Computed values

[HISS] Zr2TiZn3 in P4/mmm: near-Fermi-level density of states (DOS, window half-width ≈ 0.2 eV) = 0.237 states/eV per atom
[DFT-r2SCAN] Ba₅S₄Te in Immm: atomic volume = 35.3 A^3/atom